Simulation summary

r²SCAN gives a Zn atom (neighbours O at 1.93, 2.01 and 2.11 Å; H at 1.78 Å; nearest metal Ga at 2.79 Å; 1.66 Å from the defect) at an O vacancy holding one H (charge -1; as H on metal; the missing O was bonded to 2 In, 1 Ga and 1 Zn; nearest metals Zn at 1.7 Å, Ga at 1.7 Å, In at 2.0 Å, In at 2.3 Å and Zn at 3.2 Å) in amorphous InGaZnO4 (cooled at 3 K/ps) (remark: such values missed their lab check; a learned potential made the glass; it may ionize in a larger cell; metals trap two of the electrons, and in HSE06 such forms are almost never as stable as charge +1) a quadrupole coupling C_Q of ⁶⁷Zn of 16.2 MHz and a field-gradient asymmetry η of 0.68.
HSE06 on r²SCAN geometries predicts that a Zn atom (bonded to 4 O; 4.00 Å from the defect) at an O vacancy (charge 0; the missing O was bonded to 1 In and 3 Zn; nearest metals Zn at 1.4 Å, Zn at 1.8 Å, In at 2.0 Å, Zn at 2.5 Å and Zn at 3.1 Å) in indium zinc oxide (amorphous, 1 In per 3 Zn) (remark: such values missed their lab check; a learned potential made the glass; the structure isn't a minimum in HSE06) has a quadrupole coupling C_Q of ⁶⁷Zn of -13.0 MHz.
HSE06 on r²SCAN geometries predicts that a Zn atom (bonded to 4 O at 1.94 to 2.09 Å) in amorphous In-Ga-Zn oxide (In:Ga:Zn = 2:1:2) (defect-free, quenched sample 1) (remark: such values missed their lab check; a learned potential made the glass) has a quadrupole coupling C_Q of ⁶⁷Zn of 23.4 MHz.
r²SCAN gives a Zn atom (bonded to 4 O; 3.44 Å from the defect) at an O vacancy holding one H (charge -1; as H on metal; the missing O was bonded to 4 Zn; nearest metals Zn at 1.4 Å, Zn at 1.6 Å, Zn at 1.8 Å, Zn at 2.2 Å and Zn at 3.6 Å) in gallium zinc oxide (amorphous, 1 Ga per 5 Zn) (remark: such values missed their lab check; a learned potential made the glass; metals trap two of the electrons, and in HSE06 such forms are almost never as stable as charge +1) a quadrupole coupling C_Q of ⁶⁷Zn of -13.4 MHz and a field-gradient asymmetry η of 0.84.
HSE06 on r²SCAN geometries gives a Zn atom (bonded to 4 O at 1.94 to 2.03 Å) in amorphous indium gallium zinc oxide with an atomic ratio of In:Ga:Zn = 1:1:4 (melt-quench model no. 2, without defects) (remark: such values missed their lab check; a learned potential made the glass) a quadrupole coupling C_Q of ⁶⁷Zn of 24.9 MHz.
HSE06 on r²SCAN geometries predicts that a Zn atom (neighbours O at 1.87, 1.87 and 2.04 Å; nearest metal Ga at 3.18 Å; 2.24 Å from the defect) at an O vacancy (charge +2; the missing O was bonded to 1 Ga and 3 Zn; nearest metals Zn at 2.2 Å, Zn at 2.4 Å, Ga at 2.7 Å, Zn at 2.9 Å and In at 3.5 Å) in amorphous indium gallium zinc oxide with an atomic ratio of In:Ga:Zn = 1:2:1 (remark: such values missed their lab check; a learned potential made the glass) has a quadrupole coupling C_Q of ⁶⁷Zn of 47.0 MHz and a field-gradient asymmetry η of 0.84.
LAK on r²SCAN geometries gives a Zn atom (bonded to 4 O; 3.59 Å from the defect) at an O vacancy (charge 0; the missing O was bonded to 3 Ga; nearest metals Ga at 1.4 Å, Ga at 1.6 Å, Ga at 3.3 Å, Zn at 3.3 Å and Zn at 3.3 Å) in amorphous In-Ga-Zn oxide (In:Ga:Zn = 1:3:2) (remark: such values missed their lab check; a learned potential made the glass) a quadrupole coupling C_Q of ⁶⁷Zn of -9.8 MHz.
HSE06 on r²SCAN geometries predicts that a Zn atom (bonded to 4 O; 3.27 Å from the defect) at an O vacancy holding one H (charge -1; as H on metal; the missing O was bonded to 4 In; nearest metals In at 1.7 Å, In at 2.2 Å, In at 2.3 Å, In at 2.6 Å and In at 3.7 Å) in amorphous indium gallium zinc oxide with an atomic ratio of In:Ga:Zn = 5:1:6 (remark: such values missed their lab check; a learned potential made the glass; it may ionize in a larger cell; metals trap two of the electrons, and in HSE06 such forms are almost never as stable as charge +1) has a quadrupole coupling C_Q of ⁶⁷Zn of -19.7 MHz.
r²SCAN with semicore states gives a Zn atom (bonded to 4 O at 1.92 to 2.09 Å) in amorphous indium gallium zinc oxide with an atomic ratio of In:Ga:Zn = 1:1:2 (melt-quench model no. 3, without defects) (remark: such values missed their lab check; a learned potential made the glass) a quadrupole coupling C_Q of ⁶⁷Zn of 28.3 MHz.
r²SCAN gives a Zn atom (bonded to 5 O; 3.62 Å from the defect) at interstitial H (charge -1; as H on metal; nearest metals In at 1.9 Å, In at 2.0 Å, Ga at 2.8 Å, Ga at 3.0 Å and In at 3.5 Å) in amorphous indium gallium zinc oxide with an atomic ratio of In:Ga:Zn = 3:2:1 (remark: such values missed their lab check; a learned potential made the glass; the structure isn't a minimum in HSE06; usually not the lowest form at this charge) a quadrupole coupling C_Q of ⁶⁷Zn of 24.5 MHz and a field-gradient asymmetry η of 0.53.
r²SCAN predicts that a Zn atom (bonded to 4 O; 2.10 Å from the defect) at an O vacancy holding one H (charge -1; as H on metal; the missing O was bonded to 4 Zn; nearest metals Zn at 1.6 Å, Zn at 1.8 Å, Zn at 1.9 Å, Zn at 2.1 Å and Zn at 2.9 Å) in gallium zinc oxide (amorphous, 1 Ga per 2 Zn) (remark: such values missed their lab check; a learned potential made the glass; it may ionize in a larger cell; metals trap two of the electrons, and in HSE06 such forms are almost never as stable as charge +1) has a quadrupole coupling C_Q of ⁶⁷Zn of -19.4 MHz and a field-gradient asymmetry η of 0.55.
HSE06 on r²SCAN geometries predicts that a Zn atom (bonded to 4 O at 1.98 to 2.09 Å) in gallium zinc oxide (amorphous, 1 Ga per 1 Zn) (melt-quench model no. 1, without defects) (remark: such values missed their lab check; a learned potential made the glass) has a quadrupole coupling C_Q of ⁶⁷Zn of 7.3 MHz.
LAK on r²SCAN geometries predicts that a Zn atom (bonded to 3 O; to 4 O without the defect; 1.66 Å from the defect) at an O vacancy (charge 0; the missing O was bonded to 2 In and 1 Zn; nearest metals Zn at 1.7 Å, In at 1.7 Å, In at 2.1 Å, In at 3.2 Å and In at 3.4 Å) in indium zinc oxide (amorphous, 1 In per 1 Zn) (remark: such values missed their lab check; a learned potential made the glass) has a quadrupole coupling C_Q of ⁶⁷Zn of -19.1 MHz.
r²SCAN gives a Zn atom (bonded to 4 O at 1.93 to 2.02 Å) in amorphous indium gallium zinc oxide with an atomic ratio of In:Ga:Zn = 2:1:1 (melt-quench model no. 2, without defects) (remark: such values missed their lab check; a learned potential made the glass) a quadrupole coupling C_Q of ⁶⁷Zn of -17.0 MHz and a field-gradient asymmetry η of 0.31.
LAK on r²SCAN geometries predicts that a Zn atom (bonded to 4 O; 3.42 Å from the defect) at an O vacancy (charge +2; the missing O was bonded to 1 In and 2 Ga; nearest metals Ga at 2.6 Å, In at 2.7 Å, Ga at 3.1 Å, Ga at 3.3 Å and Zn at 3.4 Å) in amorphous indium gallium zinc oxide with an atomic ratio of In:Ga:Zn = 1:4:1 (remark: such values missed their lab check; a learned potential made the glass; includes a lasting rearrangement of the glass) has a quadrupole coupling C_Q of ⁶⁷Zn of 22.7 MHz.
LAK on r²SCAN geometries predicts that a Zn atom (bonded to 5 O; 2.45 Å from the defect) at interstitial H (charge +1; as a hydroxyl; nearest metals Zn at 2.5 Å, Zn at 2.5 Å, Zn at 2.5 Å, In at 2.6 Å and Zn at 3.1 Å) in amorphous indium gallium zinc oxide with an atomic ratio of In:Ga:Zn = 1:3:6 (remark: such values missed their lab check; a learned potential made the glass) has a quadrupole coupling C_Q of ⁶⁷Zn of 12.5 MHz.